DFT results

According to DFT-PBEsol, L12 trinickel aluminide (-1% uniaxial strain along [001]) has a lowest optical phonon at the zone centre (negative if imaginary) of 212.3 cm⁻¹. According to DFT-r2SCAN, ordered Hg₀.₂₅Cd₀.₇₅Te (I4̄2m, no. 121) has a lowest optical phonon at the zone centre (negative if imaginary) of 27.71 cm⁻¹, a mean lattice thermal conductivity at 300 K of 1.731 W/(m K), a lattice thermal conductivity along the c axis at 300 K of 1.748 W/(m K) and a mean lattice thermal conductivity at 300 K with a single isotope of each element of 1.739 W/(m K). According to DFT-PBEsol, Cr₅Ti (C2/m, no. 12) has a lowest optical phonon at the zone centre (negative if imaginary) of 214.8 cm⁻¹. At the PET-OMAD-S (machine-learned potential) level, ordered Si₀.₅Sn₀.₅ (P6̄m2, no. 187) (at 3 GPa) shows a lowest optical phonon at the zone centre (negative if imaginary) of 37.70 cm⁻¹, a mean lattice thermal conductivity at 300 K of 27.09 W/(m K), a lattice thermal conductivity across the c axis at 300 K of 28.91 W/(m K), a lattice thermal conductivity along the c axis at 300 K of 23.45 W/(m K) and a mean lattice thermal conductivity at 300 K with a single isotope of each element of 29.99 W/(m K). At the DFT-r2SCAN level, HfBa₂S₂Se₂ (I4/mmm, no. 139) (-1.2% biaxial strain in the (001) plane) shows a lowest optical phonon at the zone centre (negative if imaginary) of 61.69 cm⁻¹. According to DFT-PBEsol, NbZr₂HfN₄ (P3m1, no. 156) has a lowest optical phonon at the zone centre (negative if imaginary) of 102.6 cm⁻¹, a resistivity from phonons at 300 K (in the basal plane) of 78.44 μΩ cm, a resistivity from phonons at 300 K (along c) of 13.96 μΩ cm, an electron-phonon coupling constant λ of 0.492 and an electrons' mean free path at 300 K of 4.998 nm. At the DFT-PBEsol level, CdRbClBr₂ (P2₁/m, no. 11) shows a lowest optical phonon at the zone centre (negative if imaginary) of 36.92 cm⁻¹, a mean electronic relative permittivity of 3.352 and a long-wavelength refractive index (mean over directions) of 1.831. According to PET-OMAD-S (machine-learned potential), Ge₅C (P6̄m2, no. 187) (on the lattice of Si5C) has a lowest optical phonon at the zone centre (negative if imaginary) of 20.08 cm⁻¹.